{"formula": "ordered CdS0.25Te0.75", "sg": "No. 121", "xc": "PET-MAD-S 1.6 (machine-learned potential)", "G_VRH [GPa]": 13.68, "Hill-averaged Young's modulus [GPa]": 37.00, "C11 [GPa]": 52.69, "C12 [GPa]": 36.45, "C13 [GPa]": 36.65, "C33 [GPa]": 51.97}
{"formula": "intermetallic Ti5Mo3", "sg": "No. 65", "xc": "SevenNet-0 (machine-learned potential)", "G_VRH [GPa]": 30.48, "Hill-averaged Young's modulus [GPa]": 86.23, "polycrystalline Poisson's ratio ν (Hill average)": 0.415, "longitudinal sound velocity v_l (polycrystalline) [km s⁻¹]": 5.569, "isotropic aggregate V_S [km s⁻¹]": 2.126, "Debye temperature (elastic) [K]": 283.6}
{"formula": "gold cobalt oxide (AuCoO2)", "sg": "No. 166", "xc": "DFT (PBEsol)", "G_VRH [GPa]": 70.19, "Hill-averaged Young's modulus [GPa]": 190.1, "C11 [GPa]": 334.3, "C12 [GPa]": 134.0, "C13 [GPa]": 156.1, "C33 [GPa]": 408.5}
{"formula": "SrZnWO5", "sg": "C2/c", "xc": "PET-OMat-S (machine-learned potential)", "G_VRH [GPa]": 35.41, "Hill-averaged Young's modulus [GPa]": 94.35, "polycrystalline Poisson's ratio ν (Hill average)": 0.332, "longitudinal sound velocity v_l (polycrystalline) [km s⁻¹]": 4.827, "isotropic aggregate V_S [km s⁻¹]": 2.420, "Debye temperature (elastic) [K]": 332.9}
{"formula": "rubidium lanthanum chloride (Rb3LaCl6)", "sg": "No. 148", "xc": "SevenNet-0 (machine-learned potential)", "G_VRH [GPa]": 6.02, "Hill-averaged Young's modulus [GPa]": 16.00, "C11 [GPa]": 26.39, "C12 [GPa]": 14.84, "C13 [GPa]": 10.20, "C33 [GPa]": 20.55}
{"formula": "Ca4CoCuAg2N2", "sg": "No. 139", "xc": "SevenNet-l3i5 (machine-learned potential)", "G_VRH [GPa]": 34.59, "Hill-averaged Young's modulus [GPa]": 87.32, "C11 [GPa]": 83.11, "C12 [GPa]": 33.23, "C13 [GPa]": 43.54, "C33 [GPa]": 184.3}
{"formula": "calcium cadmium copper oxide (CaCdCu4O6)", "sg": "No. 25", "xc": "SevenNet-l3i5 (machine-learned potential)", "G_VRH [GPa]": 26.24, "Hill-averaged Young's modulus [GPa]": 69.40, "polycrystalline Poisson's ratio ν (Hill average)": 0.322, "longitudinal sound velocity v_l (polycrystalline) [km s⁻¹]": 4.261, "isotropic aggregate V_S [km s⁻¹]": 2.182, "Debye temperature (elastic) [K]": 312.6}
{"formula": "GePtO4", "sg": "Cmmm", "xc": "MACE-MPA-0 (machine-learned potential)", "G_VRH [GPa]": 77.94, "Hill-averaged Young's modulus [GPa]": 203.9, "polycrystalline Poisson's ratio ν (Hill average)": 0.308, "longitudinal sound velocity v_l (polycrystalline) [km s⁻¹]": 5.718, "isotropic aggregate V_S [km s⁻¹]": 3.010, "Debye temperature (elastic) [K]": 455.1}
{"formula": "Rb2ZnGeSe4", "sg": "No. 121", "xc": "BEEF-vdW", "G_VRH [GPa]": 11.08, "Hill-averaged Young's modulus [GPa]": 27.82, "C11 [GPa]": 32.50, "C12 [GPa]": 10.35, "C13 [GPa]": 5.50}
{"formula": "In2Ga4PSb5", "sg": "No. 156", "xc": "DFT (PBEsol)", "G_VRH [GPa]": 27.92, "Hill-averaged Young's modulus [GPa]": 70.87, "C11 [GPa]": 92.05, "C12 [GPa]": 34.45, "C13 [GPa]": 24.54, "C33 [GPa]": 109.5}
{"formula": "calcite-type GaBO3", "sg": "No. 167", "xc": "DFT (PBEsol)", "G_VRH [GPa]": 107.3, "Hill-averaged Young's modulus [GPa]": 273.7, "C11 [GPa]": 427.8, "C12 [GPa]": 160.5, "C13 [GPa]": 108.9, "C33 [GPa]": 272.7}
{"formula": "Sr2PCl", "sg": "No. 166", "xc": "PET-OMat-S (machine-learned potential)", "G_VRH [GPa]": 17.56, "Hill-averaged Young's modulus [GPa]": 43.96, "C11 [GPa]": 64.01, "C12 [GPa]": 18.19, "C13 [GPa]": 16.43, "C33 [GPa]": 41.59}
{"formula": "Fe2Ni3Cu", "sg": "P4/mmm", "xc": "SevenNet-l3i5 (machine-learned potential)", "G_VRH [GPa]": 63.26, "Hill-averaged Young's modulus [GPa]": 166.5, "C11 [GPa]": 260.6, "C12 [GPa]": 52.60, "C13 [GPa]": 131.4, "C33 [GPa]": 205.8}
{"formula": "ordered Al1.5Ga0.5S2Te", "sg": "No. 8", "xc": "DFT (PBEsol)", "G_VRH [GPa]": 19.94, "Hill-averaged Young's modulus [GPa]": 48.26, "maximum phonon frequency at Γ (simulation cell) [cm^-1]": 461.2, "mixing energy relative to Ga2S2Te and Al2S2Te in the I41md structure [meV atom⁻¹]": 0.453, "polycrystalline Poisson's ratio ν (Hill average)": 0.210, "longitudinal sound velocity v_l (polycrystalline) [km s⁻¹]": 3.909}
{"formula": "copper gallium sulfide (CuGaS2)", "sg": "No. 194", "xc": "SevenNet-l3i5 (machine-learned potential)", "G_VRH [GPa]": 17.18, "Hill-averaged Young's modulus [GPa]": 47.45, "C11 [GPa]": 75.64, "C12 [GPa]": 37.49, "C13 [GPa]": 46.49, "C33 [GPa]": 277.5}
{"formula": "intermetallic NbVMo2", "sg": "No. 225", "xc": "PET-OMAD-S (machine-learned potential)", "G_VRH [GPa]": 54.44, "Hill-averaged Young's modulus [GPa]": 150.1, "C11 [GPa]": 328.6, "C12 [GPa]": 145.8, "C44 [GPa]": 37.96, "polycrystalline Poisson's ratio ν (Hill average)": 0.379}
{"formula": "potassium gallium silicide (KGaSi)", "sg": "No. 187", "xc": "GAM", "G_VRH [GPa]": 23.84, "Hill-averaged Young's modulus [GPa]": 57.66, "C11 [GPa]": 112.9, "C12 [GPa]": 26.94, "C13 [GPa]": 2.30}
{"formula": "Rb2ScInI4Br2", "sg": "No. 2", "xc": "DFT (PBEsol)", "G_VRH [GPa]": 5.45, "Hill-averaged Young's modulus [GPa]": 14.47, "maximum phonon frequency at Γ (simulation cell) [cm^-1]": 237.9, "mixing energy relative to Rb2ScInI6 and Rb2ScInBr6 in the R-3 structure [meV atom⁻¹]": -6.797, "polycrystalline Poisson's ratio ν (Hill average)": 0.327, "longitudinal sound velocity v_l (polycrystalline) [km s⁻¹]": 2.263}
{"formula": "ordered Mg0.2Cd0.2Zn0.6O", "sg": "No. 160", "xc": "PET-OMat-S+D3(BJ) (machine-learned potential)", "G_VRH [GPa]": 35.98, "Hill-averaged Young's modulus [GPa]": 98.23, "C11 [GPa]": 177.6, "C12 [GPa]": 91.76, "C13 [GPa]": 84.56, "C33 [GPa]": 218.7}
{"formula": "Li2PbSSe2", "sg": "Cmc21", "xc": "PET-OMAD-S (machine-learned potential)", "G_VRH [GPa]": 11.45, "Hill-averaged Young's modulus [GPa]": 30.14, "polycrystalline Poisson's ratio ν (Hill average)": 0.316, "longitudinal sound velocity v_l (polycrystalline) [km s⁻¹]": 3.051, "isotropic aggregate V_S [km s⁻¹]": 1.582, "Debye temperature (elastic) [K]": 180.6}
{"formula": "RbCaCO3F", "sg": "No. 187", "xc": "vdW-DF3-opt2", "G_VRH [GPa]": 27.02, "Hill-averaged Young's modulus [GPa]": 70.06, "C11 [GPa]": 101.0, "C12 [GPa]": 33.71, "C13 [GPa]": 34.41}
{"formula": "ordered KLiSe0.25S0.75", "sg": "No. 107", "xc": "DFT (PBEsol)", "G_VRH [GPa]": 18.29, "Hill-averaged Young's modulus [GPa]": 45.36, "maximum phonon frequency at Γ (simulation cell) [cm^-1]": 407.7, "mixing energy relative to KLiSe and KLiS in the P4/nmm structure [meV atom⁻¹]": 3.767, "polycrystalline Poisson's ratio ν (Hill average)": 0.240, "longitudinal sound velocity v_l (polycrystalline) [km s⁻¹]": 4.834}
{"formula": "scandium indium nitride (ScIn2N3)", "sg": "No. 156", "xc": "PET-MAD-S 1.6 (machine-learned potential)", "G_VRH [GPa]": 51.16, "Hill-averaged Young's modulus [GPa]": 136.3, "C11 [GPa]": 225.2, "C12 [GPa]": 100.9, "C13 [GPa]": 80.83, "C33 [GPa]": 242.3}
{"formula": "cesium rubidium nickel oxide (CsRbNiO2)", "sg": "No. 63", "xc": "PET-OMat-S (machine-learned potential)", "G_VRH [GPa]": 10.20, "Hill-averaged Young's modulus [GPa]": 26.72, "maximum phonon frequency at Γ (simulation cell) [cm^-1]": 761.1, "mixing energy relative to Cs2NiO2 and Rb2NiO2 in the I4/mmm structure [meV atom⁻¹]": 7.017, "polycrystalline Poisson's ratio ν (Hill average)": 0.310, "longitudinal sound velocity v_l (polycrystalline) [km s⁻¹]": 3.031}